Simulation summary

compound, space group, case, theory, ΔEf [eV/atom]
Zr8P7, P4332, no spin, r2SCAN meta-GGA, -1.44
MgSnO₃, R3c, -, r²SCAN+rVV10, -2.38
Li₄Pt₃Bi₃, Imm2, -, r2SCAN meta-GGA, -0.53
Cs₂BaHg₂F₄, P1̄, -, r²SCAN+rVV10, -2.53
AcAsS, P4mm, -, r²SCAN+D4, -1.90
MoMn₂P₁₂, C2/c, -, r2SCAN meta-GGA, -0.35
Tl₂MgSiSe₄, Cm, -, r²SCAN+rVV10, -0.75
PbBeGeO4, I-4, -, DFT (PBEsol), -1.87
TlNbO₃, Pm3̄m, -, r2SCAN meta-GGA, -2.23
NaPtH₂, P4/mmm, -, r2SCAN meta-GGA, -0.34
BaLa7Bi8, R-3m, -, r²SCAN+rVV10, -1.25
RbBr₂Cl, R3m, -, r2SCAN meta-GGA, -1.12